Ca5Ag4Ge in P4/mmm was studied in DFT (r2SCAN), where its unscreened plasma energy of free electrons equals 5.26 eV, its least unscreened plasma energy over polarisations equals 3.59 eV, its lowest plasmon equals 7.31 eV, its plasmonic quality −ε1/ε2 at 633 nm equals 1.1, its sunlight absorbed by an opaque piece equals 29 % and its daylight through a 10 nm film equals 50 %.

Within DFT (r2SCAN), Y4Ru3Cu in P4/mmm is found to have a unscreened plasma energy of free electrons of 4.42 eV, a least unscreened plasma energy over polarisations of 4.18 eV, a lowest plasmon of 11.50 eV, a plasmonic quality −ε1/ε2 at 633 nm of 0.23, a sunlight absorbed by an opaque piece of 41 % and a daylight through a 10 nm film of 31 %.

Within DFT (r2SCAN), Y2NS in R-3m, rhombohedral is found to have a unscreened plasma energy of free electrons of 4.50 eV, a least unscreened plasma energy over polarisations of 3.97 eV, a lowest plasmon of 2.33 eV, an interband onset of 0.60 eV, a width of clear window above plasmon of 0.00 eV and a plasmonic quality −ε1/ε2 at 633 nm of 0.70.

Ga6Cu6Sc in Immm, orthorhombic was studied in DFT (r2SCAN), where its unscreened plasma energy of free electrons equals 5.44 eV, its least unscreened plasma energy over polarisations equals 5.19 eV, its lowest plasmon equals 14.80 eV, its plasmonic quality −ε1/ε2 at 633 nm equals 0.07, its sunlight absorbed by an opaque piece equals 35 % and its daylight through a 10 nm film equals 18 %.

Within DFT (r2SCAN), Mg8RhPd2 in Immm is found to have a unscreened plasma energy of free electrons of 5.49 eV, a least unscreened plasma energy over polarisations of 4.46 eV, a lowest plasmon of 12.26 eV, a plasmonic quality −ε1/ε2 at 633 nm of 0.83, a sunlight absorbed by an opaque piece of 30 % and a daylight through a 10 nm film of 35 %.

Al2Y3La in Pmc2_1, orthorhombic was studied in DFT (r2SCAN), where its unscreened plasma energy of free electrons equals 1.87 eV, its least unscreened plasma energy over polarisations equals 1.69 eV, its lowest plasmon equals 12.39 eV, its plasmonic quality −ε1/ε2 at 633 nm equals 0.17, its sunlight absorbed by an opaque piece equals 42 % and its daylight through a 10 nm film equals 27 %.

Within DFT (r2SCAN), WRh5Ga4 in P4/mmm is found to have a unscreened plasma energy of free electrons of 4.72 eV, a least unscreened plasma energy over polarisations of 4.40 eV, a lowest plasmon of 20.95 eV, a sunlight absorbed by an opaque piece of 42 %, a daylight through a 10 nm film of 24 % and a width of hyperbolic range of 0.00 eV.

Within DFT (r2SCAN), Rh5LaSi2 in Immm, orthorhombic is found to have a unscreened plasma energy of free electrons of 3.83 eV, a least unscreened plasma energy over polarisations of 3.38 eV, a lowest plasmon of 20.37 eV, a plasmonic quality −ε1/ε2 at 633 nm of 0.15, a sunlight absorbed by an opaque piece of 38 % and a daylight through a 10 nm film of 21 %.

In4Rh2Ba3 in C2/m, monoclinic was studied in DFT (r2SCAN), where its unscreened plasma energy of free electrons equals 2.57 eV, its least unscreened plasma energy over polarisations equals 1.92 eV, its lowest plasmon equals 10.26 eV, its plasmonic quality −ε1/ε2 at 633 nm equals 0.22, its sunlight absorbed by an opaque piece equals 44 % and its daylight through a 10 nm film equals 34 %.

Ta3Mo in Pmma was studied in DFT (r2SCAN), where its unscreened plasma energy of free electrons equals 6.41 eV, its least unscreened plasma energy over polarisations equals 5.03 eV, its lowest plasmon equals 22.93 eV, its plasmonic quality −ε1/ε2 at 633 nm equals 0.14, its sunlight absorbed by an opaque piece equals 35 % and its daylight through a 10 nm film equals 26 %.

Within DFT (r2SCAN), Ru5Hf2SiB2 in P4/mbm, tetragonal is found to have a unscreened plasma energy of free electrons of 3.45 eV, a least unscreened plasma energy over polarisations of 2.21 eV, a lowest plasmon of 22.82 eV, a sunlight absorbed by an opaque piece of 52 %, a daylight through a 10 nm film of 25 % and a width of hyperbolic range of 0.00 eV.

Within DFT (r2SCAN), Zn2TiSc in Fm-3m, cubic is found to have a unscreened plasma energy of free electrons of 3.18 eV, a lowest plasmon of 14.15 eV, a plasmonic quality −ε1/ε2 at 633 nm of 0.09, a sunlight absorbed by an opaque piece of 48 %, a daylight through a 10 nm film of 33 % and a mean interband ε2 from 800 to 2500 nm of 23.

TiFe2Ir in P4/mmm was studied in DFT (r2SCAN), where its unscreened plasma energy of free electrons equals 3.86 eV, its least unscreened plasma energy over polarisations equals 3.70 eV, its lowest plasmon equals 13.50 eV, its sunlight absorbed by an opaque piece equals 39 %, its daylight through a 10 nm film equals 12 % and its width of hyperbolic range equals 0.00 eV.

Within DFT (r2SCAN), La8Ga2Bi in C2/m is found to have a unscreened plasma energy of free electrons of 2.19 eV, a least unscreened plasma energy over polarisations of 1.94 eV, a lowest plasmon of 10.31 eV, a plasmonic quality −ε1/ε2 at 633 nm of 0.33, a sunlight absorbed by an opaque piece of 37 % and a daylight through a 10 nm film of 21 %.

Zr3SiC in Cmcm, orthorhombic was studied in DFT (r2SCAN), where its unscreened plasma energy of free electrons equals 3.79 eV, its least unscreened plasma energy over polarisations equals 2.95 eV, its lowest plasmon equals 17.85 eV, its sunlight absorbed by an opaque piece equals 50 %, its daylight through a 10 nm film equals 29 % and its width of hyperbolic range equals 0.00 eV.

Within DFT (r2SCAN), RuNiLa2 in P2_1/m, monoclinic is found to have a unscreened plasma energy of free electrons of 2.44 eV, a least unscreened plasma energy over polarisations of 1.74 eV, a lowest plasmon of 10.88 eV, a plasmonic quality −ε1/ε2 at 633 nm of 0.12, a sunlight absorbed by an opaque piece of 39 % and a daylight through a 10 nm film of 17 %.

LaPt3Ga2 in P6/mmm was studied in DFT (r2SCAN), where its unscreened plasma energy of free electrons equals 5.67 eV, its least unscreened plasma energy over polarisations equals 3.72 eV, its lowest plasmon equals 13.10 eV, its plasmonic quality −ε1/ε2 at 633 nm equals 0.12, its sunlight absorbed by an opaque piece equals 39 % and its daylight through a 10 nm film equals 33 %.

Within DFT (r2SCAN), Y4GeCSb in Cmcm is found to have a unscreened plasma energy of free electrons of 2.39 eV, a least unscreened plasma energy over polarisations of 2.33 eV, a lowest plasmon of 14.48 eV, a sunlight absorbed by an opaque piece of 58 %, a daylight through a 10 nm film of 34 % and a width of hyperbolic range of 0.00 eV.

Within DFT (r2SCAN), SnPtSr2 in P2_1/m, monoclinic is found to have a unscreened plasma energy of free electrons of 1.95 eV, a least unscreened plasma energy over polarisations of 0.88 eV, a lowest plasmon of 10.40 eV, a sunlight absorbed by an opaque piece of 55 %, a daylight through a 10 nm film of 45 % and a width of hyperbolic range of 0.00 eV.

Within DFT (r2SCAN), Ga4AuNi5 in P4/mmm, tetragonal is found to have a unscreened plasma energy of free electrons of 6.27 eV, a least unscreened plasma energy over polarisations of 5.81 eV, a lowest plasmon of 14.31 eV, a plasmonic quality −ε1/ε2 at 633 nm of 0.49, a sunlight absorbed by an opaque piece of 38 % and a daylight through a 10 nm film of 39 %.

Pt7ScBa2As3 in I-4m2, tetragonal was studied in DFT (r2SCAN), where its unscreened plasma energy of free electrons equals 2.44 eV, its least unscreened plasma energy over polarisations equals 1.67 eV, its lowest plasmon equals 12.74 eV, its plasmonic quality −ε1/ε2 at 633 nm equals 0.02, its sunlight absorbed by an opaque piece equals 46 % and its daylight through a 10 nm film equals 32 %.

Cu2NiY in Cmcm, orthorhombic was studied in DFT (r2SCAN), where its unscreened plasma energy of free electrons equals 3.98 eV, its least unscreened plasma energy over polarisations equals 2.48 eV, its lowest plasmon equals 12.56 eV, its plasmonic quality −ε1/ε2 at 633 nm equals 0.13, its sunlight absorbed by an opaque piece equals 37 % and its daylight through a 10 nm film equals 23 %.

LaIrIn2 in Cmcm was studied in DFT (r2SCAN), where its unscreened plasma energy of free electrons equals 3.80 eV, its least unscreened plasma energy over polarisations equals 3.57 eV, its lowest plasmon equals 12.37 eV, its sunlight absorbed by an opaque piece equals 47 %, its daylight through a 10 nm film equals 23 % and its width of hyperbolic range equals 0.00 eV.

Within DFT (r2SCAN), AuCa3N in Pnma, orthorhombic is found to have a unscreened plasma energy of free electrons of 3.10 eV, a least unscreened plasma energy over polarisations of 2.97 eV, a lowest plasmon of 10.02 eV, a sunlight absorbed by an opaque piece of 54 %, a daylight through a 10 nm film of 75 % and a width of hyperbolic range of 0.00 eV.

Within DFT (r2SCAN), CrWV in Cmcm, orthorhombic is found to have a unscreened plasma energy of free electrons of 5.94 eV, a least unscreened plasma energy over polarisations of 5.40 eV, a lowest plasmon of 11.05 eV, a sunlight absorbed by an opaque piece of 36 %, a daylight through a 10 nm film of 14 % and a width of hyperbolic range of 0.00 eV.

Within DFT (r2SCAN), Al4Au2La3 in C2/m, monoclinic is found to have a unscreened plasma energy of free electrons of 3.00 eV, a least unscreened plasma energy over polarisations of 2.06 eV, a lowest plasmon of 12.28 eV, a plasmonic quality −ε1/ε2 at 633 nm of 0.13, a sunlight absorbed by an opaque piece of 42 % and a daylight through a 10 nm film of 28 %.

Within DFT (r2SCAN), AlIr2Mg in P4/mmm, tetragonal is found to have a unscreened plasma energy of free electrons of 7.17 eV, a lowest plasmon of 19.78 eV, a sunlight absorbed by an opaque piece of 37 %, a daylight through a 10 nm film of 33 %, a width of hyperbolic range of 0.00 eV and a mean interband ε2 from 800 to 2500 nm of 6.2.

Zn6SrBa5 in Cmmm, orthorhombic was studied in DFT (r2SCAN), where its unscreened plasma energy of free electrons equals 4.07 eV, its least unscreened plasma energy over polarisations equals 3.82 eV, its lowest plasmon equals 3.57 eV, its width of clear window above plasmon equals 0.00 eV, its plasmonic quality −ε1/ε2 at 633 nm equals 0.34 and its sunlight absorbed by an opaque piece equals 34 %.

Sc2NSe in R-3m, rhombohedral was studied in DFT (r2SCAN), where its unscreened plasma energy of free electrons equals 3.77 eV, its least unscreened plasma energy over polarisations equals 2.23 eV, its lowest plasmon equals 16.32 eV, its interband onset equals 0.77 eV, its sunlight absorbed by an opaque piece equals 62 % and its daylight through a 10 nm film equals 40 %.

Within DFT (r2SCAN), Al2Zn3Ag in Pmc2_1, orthorhombic is found to have a unscreened plasma energy of free electrons of 7.23 eV, a least unscreened plasma energy over polarisations of 4.95 eV, a lowest plasmon of 13.00 eV, a plasmonic quality −ε1/ε2 at 633 nm of 0.99, a sunlight absorbed by an opaque piece of 17 % and a daylight through a 10 nm film of 9 %.

Ag6Mg in R-3m, rhombohedral was studied in DFT (r2SCAN), where its unscreened plasma energy of free electrons equals 8.49 eV, its least unscreened plasma energy over polarisations equals 8.28 eV, its lowest plasmon equals 6.97 eV, its plasmonic quality −ε1/ε2 at 633 nm equals 11, its sunlight absorbed by an opaque piece equals 7 % and its daylight through a 10 nm film equals 55 %.

Within DFT (r2SCAN), Ga3AgY2 in P6_3/mmc, hexagonal is found to have a unscreened plasma energy of free electrons of 2.19 eV, a least unscreened plasma energy over polarisations of 1.99 eV, a lowest plasmon of 13.55 eV, a plasmonic quality −ε1/ε2 at 633 nm of 0.12, a sunlight absorbed by an opaque piece of 45 % and a daylight through a 10 nm film of 28 %.